DFT results

(2×2)-O/Ru(0001) (0.25 ML, hcp hollow), C atom (in C7H9Ru; bonded to H, 2 C and Ru; one of 4 alike) of the adsorbed product of the step Ru(EtCp)2 → Ru(EtCp)* + EtCp*, coverage 0.99 per nm² | RPBE ΔSCF on r²SCAN+rVV10 geometries (remark: its lab check passed, but had no case like this; the product may have lower forms) | C 1s XPS peak position on a Fermi-referenced binding-energy scale calibrated with one measured line 284.79 eV
(101)-oriented α-cristobalite SiO2 with surface concentrations of 2.4 × 10¹⁴ OSi(CH3)3/cm² and 2.4 × 10¹⁴ OH/cm², surface C atom (bonded to 3 H, and to C of the adsorbate; 1.4 Å below the adsorbate-free surface's top heavy atom) beside reacted hexafluoroacetylacetone (enol) (turned into C6H5F6O2 (with CH3 from the slab, on Si)), coverage 0.61 per nm² | r²SCAN on r²SCAN+rVV10 geometries (remark: one of several forms of this termination; other products may be lower) | ground-state Bader charge of C 0.00 e | Bader charge on core-ionised C, counting the hole's positive charge -1.13 e
a-InGaZnO4 at a low density of 4.75 g/cm³, H atom (neighbours Ga at 1.58 Å (which has 3 O), In at 2.43 Å (5 O); nearest O at 2.68 and 2.68 Å) at an O vacancy holding one H (charge +1; as H on metal; the missing O was bonded to 1 In, 2 Ga and 1 Zn; nearest metals Ga at 1.9 Å, Ga at 2.2 Å, In at 2.3 Å, Zn at 2.5 Å and Ga at 3.0 Å) | LAK on r²SCAN geometries (remark: such values missed their lab check, which had only other elements; a learned potential made the glass) | ²H quadrupole coupling constant C_Q 0.079 MHz | quadrupolar asymmetry 0.14
single Pb adatom on free-standing monolayer h-BN with an H-terminated six-atom ring vacancy (6 rim atoms, one H each) | rev-vdW-DF2 on r²SCAN+rVV10 geometries (remark: not checked against measurements; assumes that the spin changes freely) | through-plane migration barrier across the sheet from the landing site 1.09 eV
amorphous In-Ga-Zn oxide (In:Ga:Zn = 2:2:1), In atom (with a share of the trapped electrons; neighbours O at 2.14, 2.17 and 2.20 Å; nearest metal Ga at 2.71 Å; 5.78 Å from the defect) at interstitial H (charge -1; as a hydroxyl; nearest metals Zn at 2.5 Å, In at 2.7 Å, Zn at 2.7 Å, In at 3.0 Å and Ga at 3.1 Å) | DFT (r2SCAN) (remark: such values missed their lab check, which had only other elements; a learned potential made the glass; metals trap two of the electrons, and in HSE06 such forms are almost never as stable as charge +1) | ¹¹⁵In NQCC (C_Q) -330 MHz | quadrupolar asymmetry 0.30
nitrided GeO2 film on the Ge(001) substrate, mean line of the regular O atoms inside the amorphous GeO2 in a stack | PBEsol ΔSCF on HSE06 geometries (remark: one small model of the interface) | O 1s core-level binding energy referenced to the Ge VBM, calibrated against one measured line 531.67 eV
orthorhombic Hf0.5Zr0.5O2(100) on amorphous SiO2, O vacancy (charge 0; 0.4 Å into the orthorhombic Hf0.5Zr0.5O2 from the interface; nearest its centre are Zr at 1.8 Å, Hf at 1.9 Å and O at 2.6 Å) in a stack | PBEsol on HSE06 geometries (remark: atoms' shifts narrowly missed their lab check; one small model of the interface; the alloy is an ordered stand-in) | initial-state Zr 3d binding energy shift due to the defect, for a single atom 1.8 Å from the defect centre -0.24 eV | initial-state Hf 4f binding energy shift due to the defect, for a single atom 1.9 Å from the defect centre 0.01 eV | initial-state contribution to the defect-induced O 1s binding-energy shift ΔEB, averaged over 2 atoms 2.6 Å from the defect center (algebraically lower of 2 distinct shifts at that distance) 0.20 eV | defect-induced initial-state O 1s binding-energy shift for one atom 2.6 Å from the defect center (higher-valued of 2 site types at that distance) 0.27 eV | initial-state O 1s binding energy shift due to the defect, for a single atom 2.9 Å from the defect centre 0.01 eV | initial-state O 1s binding energy shift due to the defect, for a single atom 3.0 Å from the defect centre 0.08 eV
polar Pca2₁ orthorhombic HfO2, (001) film at -2% biaxial strain, single domain, axis 1 the long one and 3 along the polarization as counted from fluorite | DFT (r2SCAN) (remark: not checked against measurements) | d33,f (clamped film, out-of-plane) -1.47 pm/V
O interstitial in a TiN(111)/amorphous HfO2/TiN(111) stack with 5.2 additional O per nm², 2.5 Å inside the electrode from interface 1, 8.6×10¹³ per cm² | DFT (r2SCAN) (remark: one site in one model; only metastable here) | length of the shortest bond formed by the O atom, with Ti 1.88 Å | Bader charge of the O atom -1.21 e
(0001) facet of LaF3, ligand transfer F* + AlCl(CH3)2 → CH3* + AlFCl(CH3), which hands CH3 to a top La atom (originally bonded to 9 F), 1.33 nm² cell | rev-vdW-DF2//r²SCAN+rVV10 (remark: not checked against measurements) | reactant adsorption energy before reaction (negative means binding) -1.62 eV | overall reaction energy, separated reactants to separated products 1.03 eV | energy of the adsorbed products relative to the separated reactants, before desorption 0.35 eV | E_des(product) 0.68 eV
clean α-Al2O3(0001), I atom (bonded to Al of the surface) of reacted SiI4 (split into I3Si (on Al and O) and I (on Al)), coverage 0.73 per nm² | r²SCAN+rVV10 (remark: other products may be lower) | I(adsorbate)-Al(surface) bond distance 2.50 Å | height above the topmost non-hydrogen atom of the adsorbate-free surface 3.2 Å
w-Al0.67Sc0.33N(0001) capacitor (Mo(110) electrodes, shorted, V = 0), 8 cation planes thick, ordered alloy with zigzag chains of the rarer cation, bcc Mo strained to fit the film, abrupt single-domain model, with 1 N added for each outermost cation at its top interface, polarized away from the top interface, planes counted from the interface that the polarization points away from | r²SCAN+rVV10 (remark: not checked against measurements; an electrode reconstructed) | average Bader charge of the cations in cation plane 1 2.23 e | average Bader charge of the cations in cation plane 2 2.23 e | average Bader charge of the cations in cation plane 3 2.22 e | average Bader charge of the cations in cation plane 4 2.22 e | average Bader charge of the cations in cation plane 5 2.23 e | average Bader charge of the cations in cation plane 6 2.22 e
the reaction IrO(EtCp)* → Ir(EtCp)* + O* on Ir(211) | RPBE//rev-vdW-DF2 | forward activation barrier from the adsorbed reactant 0.40 eV
the aqueous cleavage of the Si-Cl bond of SiCl2(OH)-Cl by OH⁻, 3 further explicit waters, etchant at 1 mol/L, associative path | DLPNO-CCSD(T)/CBS//B3LYP-D4 plus ωB97M-V/SMD solvation (remark: this method missed its lab check; the change with temperature is unreliable) | lg(k/s⁻¹) per bond from Eyring theory at 80 °C and c(etchant) = 1 mol/L 1.0
surface step MoI* + H* → Mo* + HI* on a Mo(111) surface | r²SCAN+rVV10//rev-vdW-DF2 (remark: the same calculation in rev-vdW-DF2 missed its lab check) | Ea relative to separately adsorbed reactants 2.73 eV
gaseous WF3Cl2⁻, triplet, anion of: dichlorotrifluorotungsten | B2GP-PLYP-D3(BJ)//ωB97X-D3(BJ) (remark: the singlet is spin-contaminated, so the true gap is probably about twice this) | ΔE(triplet → singlet) excluding zero-point energy 0.38 eV
titanium disilicide (space group No. 70), freestanding 1.07 nm thick membrane with (001) surface orientation, made, with a the shortest axis and c the longest, 5 atomic layers, with 5.1 N atoms/nm² adsorbed in an ordered layer on the top face | PBEsol on rescaled r²SCAN geometries (remark: this method missed its lab check on elements' work functions) | work function Φ averaged over both faces 4.06 eV
clean Ge(111) 2×2 surface with Ge adatoms, reaction Ge2H6(g) → GeH3* + GeH3* (dissociative adsorption; GeH3 goes to the Ge adatom and GeH3 to the Ge rest atom) at an adatom and the nearest rest atom (bare Ge and bare Ge), 1.66 nm² cell | HSE06-D3(BJ)//r²SCAN+rVV10 (remark: r2SCAN+rVV10 missed its lab check on barriers) | transition-state energy relative to the adsorbed state 0.87 eV | transition state energy with respect to the isolated reactants 0.28 eV | energy barrier of the reverse step 1.88 eV | energetic span of the reaction path (largest rise from any state to a later one) 0.87 eV
the gas-phase reaction H2O + Si(OCH3)(OSiH3)3 → CH3OH + Si(OH)(OSiH3)3, second reactant: a molecular model of a methoxy group; surface modeled: silica | transition-state theory with Eckart tunneling on ωB97M-V//ωB97X-D3(BJ) (remark: not checked against measurements) | log10 per-collision reaction probability (HPL, 100 °C) -18.1 | log10 per-collision reaction probability (HPL, 200 °C) -15.6 | log10 per-collision reaction probability (HPL, 300 °C) -13.9 | log10 per-collision reaction probability (HPL, 400 °C) -12.6
a-In–Ga–Zn–O with cation ratio In:Ga:Zn = 1:2:1, H on metal at an O vacancy holding one H (charge -1; with two electrons trapped on metals) | DFT (r2SCAN) (remark: such values missed their lab check, which had only other elements; a learned potential made the glass; some sites may ionize in a larger cell; some sites aren't minima in HSE06; some sites include a lasting rearrangement of the glass; most sites are probably less stable than at charge +1) | absolute ²H quadrupole coupling constant C_Q, averaged over 12 sites 0.070 MHz | lower end of the range of ²H C_Q magnitudes at 12 sites 0.029 MHz | upper end of the range of ²H C_Q magnitudes at 12 sites 0.089 MHz | 1σ spread in the magnitude of C_Q(²H) across 12 sites 0.018 MHz
bare Si(100), with buckled dimers (p(2×2)), C atom (bonded to 2 F, and to 2 Si of the surface) of intact adsorbed CF2, coverage 0.85 per nm² | r²SCAN+rVV10 | bond length d(C-F) 1.36 Å | shortest C–Si bond length to the surface 1.95 Å | C-Si bond length to surface (max) 1.96 Å | height above the topmost non-hydrogen atom of the adsorbate-free surface 1.1 Å
AuAl2 (space group Fm-3m), N migration by the interstitial mechanism, at the highest saddle for diffusion in three dimensions, N next to 2 Al and 1 Au | DFT (r2SCAN) | N Bader charge -1.83 e | N Bader volume 15.2 Å^3
aqueous conversion of [TaO(OH)3(H2O)2] and C6H6O2 into [Ta(C6H4O2)(OH)3(H2O)] with elimination of 2 H2O, ligand, in any protonation state: catecholate | DLPNO-CCSD(T)/CBS//B3LYP-D4 plus ωB97M-V/SMD solvation with no outer waters (remark: not checked against measurements, and ωB97M-V/SMD's mean absolute error on binding constants is 8.1 log units) | log_10 K (25 °C) 5.8
gas-phase reaction [ZnH(NMe2)]2 → 2 ZnH(NMe2) | PBE0-D3(BJ) (remark: not checked against measurements) | heat of dissociation at 298 K 133.8 kJ mol⁻¹ | entropy change of the reaction at 298 K and 1 bar 179 J/(mol K)